First-principles data

We ran a collision-limit estimate on ωB97M(2)//PBE0-D3(BJ) on the gas-phase reaction [ZrI4]2 → 2 ZrI4 (remark: not checked against measurements) and found that its log10 of an upper bound on the high-pressure rate constant in s⁻¹ (200 °C) is 12.6.

We ran r²SCAN+rVV10 on wurtzite AlN alloyed with Sc at 8.33% of the cation sites ((0001) film, +1% epitaxial strain, one Al44Sc4N48 SQS supercell, single-domain state) (remark: not checked against measurements) and found that its piezoelectric constant d33,f of a clamped film (along its normal) is 6.57 pm/V.

We ran optB88-vdW//rev-vdW-DF2 on Me-amd loss from adsorbed Al(Me-amd)(C2H5)2, giving Al(C2H5)2* + Me-amd*, on Al/Rh-terminated RhAl(110) (Me-amd: N,N'-dimethylacetamidinate) (remark: this method puts whole depositions too far uphill) and found that its reaction energy (each species adsorbed separately) is 0.20 eV.

When the Se + Tl system (two neutral atoms in free space) (different orbitals for different spins, lowest state found) is calculated with scalar-relativistic r²SCAN, the expectation value of S² (1.4 Å apart) is 0.75, the expectation value of S² (1.5 Å apart) is 0.75, the expectation value of S² (1.6 Å apart) is 0.76, the expectation value of S² (1.8 Å apart) is 0.76, the expectation value of S² (2 Å apart) is 0.76 and the expectation value of S² (2.2 Å apart) is 0.76.

When interstitial Si in beta-Si3N4 (P63/m) (charge -2, atom: N with 3 Si at 1.67 to 1.79 Å, 2.9 Å from the defect) is calculated with r²SCAN ΔSCF (remark: such values missed their lab check), the core-level N 1s binding-energy shift (relative to the same site in the perfect crystal) is -2.25 eV, the core-level N 1s binding-energy shift (relative to the mean over N's sites in the perfect crystal) is -2.15 eV, the initial-state part of the N 1s shift (relative to the same site in the perfect crystal) is -1.92 eV and the final-state (screening) part of the N 1s shift (relative to the same site in the perfect crystal) is -0.33 eV.

We ran transition-state theory on r²SCAN+rVV10 on the reaction O-H* + Ru(tmm)(CO)3 → O-Ru(CO)3(tmm·H)* (Ru(tmm)(CO)3 = tricarbonyl(trimethylenemethane)ruthenium) at a full inhibitor layer of aniline (bound by aniline + OH* → C6H6N* + H2O; 2.7 per nm²) on amorphous TiO2 surface bearing 4.1 OH groups per nm² (1.46 nm² slab cell, gas phase at 10 Pa) (remark: not checked against measurements; an unconfirmed saddle; one patch of a glass that a learned potential made; other bonds change too; with estimated vibrations) and found that its log10 of the reverse rate constant in s⁻¹ (250 °C) is -4.2.

When Cl on O's site in amorphous In-Ga-Zn oxide (In:Ga:Zn = 1:2:1) (at an O site originally bonded to Zn at 1.99 Å, In at 2.16 Å, Ga at 2.18 Å, In at 2.23 Å) is calculated with r2SCAN (remark: a learned potential made the glass; not checked against measurements; one site in one model; in a larger cell the conduction band may take its electrons; includes a lasting rearrangement of the glass), the transition level below conduction band (+1/-1) is -0.34 eV.

When the reaction Ta((CH3)3CN)(N(CH3)2)2(NH3)* → Ta((CH3)3CN)(N(CH3)2)2(NH2)* + H* on N-terminated ε-TaN(10-11) is calculated with RPBE//rev-vdW-DF2 (remark: this method puts whole depositions too far uphill), the reaction energy (each species adsorbed separately) is -0.22 eV.